Calculated properties

formula & space group & case & theory & remark & result & observed \\
\hline
amorphous ternary oxide containing indium and zinc in a mole ratio of 1 to 1 & - & O atom (bonded to 3 In and 1 Zn; 3.23 Å from the defect) at an O vacancy holding one H (charge +1; as H on metal; the missing O was bonded to 3 In and 1 Zn; nearest metals In at 2.0 Å, In at 2.3 Å, In at 2.5 Å, Zn at 2.6 Å and Zn at 2.6 Å) & LAK on r²SCAN geometries & such values missed their lab check; a learned potential made the glass & ¹⁷O QCC (C_Q) 2.15 MHz & - \\
ε-TiO & - & - & optB88-vdW//rev-vdW-DF2 & not checked against measurements & enthalpy of formation -2.82 eV/atom & TiO (phase not stated): formation enthalpy -519.7 kJ/mol (298 K) \\
an NbOI2-type monolayer of NbOCl2 & - & at +1% biaxial strain, uniform polarization reversal at fixed lattice & HSE06 on r²SCAN+rVV10 geometries & not checked against measurements; not at this method's own saddle & switching barrier 76.27 meV per 8-atom cell & - \\
a Se vacancy near the interface of amorphous HfO2 on monolayer WSe2 & - & 1.6 Å into the monolayer WSe2 from interface 2, at a site bonded to 3 W & HISS & one site in one model; shallow levels aren't counted & lowest-energy charge state when the Fermi level lies at the monolayer WSe$_2$ valence-band edge 0.00 e; stable defect charge at E$_C$ − E$_F$ = 0 in 1L WSe$_2$ -2 e & - \\
HfSi(201) slab & Pnma, #62 & outer planes as cut: Si/Si/HfSi/Hf at depths of 0.0/0.3/0.9/1.5 Å, axes: 6.9 × 3.8 × 5.2 Å & optB88-vdW//rev-vdW-DF2 & not checked against measurements & WF 4.76 eV & - \\
bare RuAl(110) & - & C atom (in C4F3; bonded to F and 2 C, and to Ru of the surface) of reacted hexafluorobutadiene (split into 3 × F (on Al and Ru) and C4F3 (on Al and Ru)), coverage 1.00 per nm² & r²SCAN+rVV10 & other products may be lower & interatomic distance between bonded C and F atoms 1.34 Å; shortest C–C bond length 1.40 Å; longest C-C bond distance 1.43 Å; r(C_ads–Ru_surf) 2.16 Å; z coordinate relative to the highest non-hydrogen atom of the slab without adsorbate 2.2 Å & - \\
PbZrO3 & Pbam & Be on Pb's site, on the 4g site with 4 O neighbours at a mean 2.50 Å, with the pure elements as reservoirs & rev-vdW-DF2 with HSE06 band edges & a lower state may be missing; not checked against measurements & energy of defect formation with the Fermi level at the gap centre -1.80 eV; favoured charge state with the Fermi energy at the middle of the band gap 0.00 e & - \\
the gas-phase reaction Si2Cl6 + H2O → SiCl3(OH) + SiHCl3 & - & - & CCSD(T)//PBE0-D3(BJ) & not checked against measurements & molar enthalpy of reaction, Δ_rH_m, at 298 K -112.1 kJ/mol & - \\
reaction Ni(iPr-dad)2(g) + AlI3(g) → NiAl(s) + 6 C2H2(g) + 4 HCN(g) + 13/2 H2(g) + 3 HI(g) & - & iPr-dad: 1,4-diisopropyl-1,4-diazabutadiene & RPBE//rev-vdW-DF2 & this method missed its lab check, putting depositions too far uphill & ΔE$_{elec}$ of reaction 21.93 eV; Gibbs free energy of reaction at 200 °C and 1 bar partial pressure of each gas 6.72 eV; Gibbs free energy of reaction at 300 °C and 1 bar partial pressure of each gas 4.11 eV; Gibbs free energy of reaction at 400 °C and 1 bar partial pressure of each gas 1.48 eV & - \\
pyridine adsorbed on bare TiN(111), ending in Ti & - & adsorbed as the whole molecule, 1.08 per square nanometre & r²SCAN+rVV10 & may include a change of the slab's magnetic state; the slab's magnetism is unchecked; the slab's magnetism is probably much exaggerated & energy cost of deforming the surface to its adsorbed geometry 0.57 eV; E$_{def}$(adsorbate) 7.34 eV; interaction energy of adsorbate and substrate frozen in their adsorbed geometries -12.78 eV; non-local van der Waals contribution to the adsorption energy -0.64 eV & - \\
Si$_{0.5}$Ge$_{0.5}$(100)(2×1) surface with one hydrogen atom bonded to each end of every dimer & - & Cl atom (bonded to Zr; one of 4 alike) of intact adsorbed ZrCl4, coverage 0.82 × 10¹⁴ cm⁻² & HSE06 ΔSCF on r²SCAN+rVV10 geometries & not checked against measurements; one random arrangement of the alloy & ΔBE(Cl 2p3/2) vs. Cl bonded to Zr in ZrCl$_4$(g) -1.80 eV & - \\
CH$_2$CH(CH)O(ads) → CH$_2$CHO(ads) + CH(ads) on Ir(111) & - & - & harmonic transition-state theory on RPBE//rev-vdW-DF2 & - & log₁₀ of the forward rate constant k$_f$ (s⁻¹) at 200 °C 9.0; log₁₀ of the forward rate constant k$_f$ (s⁻¹) at 300 °C 9.7; log₁₀ of the forward rate constant k$_f$ (s⁻¹) at 400 °C 10.2; log10 of the site-normalized backward rate constant in s⁻¹ at unit coverages, 300 °C -0.7 & - \\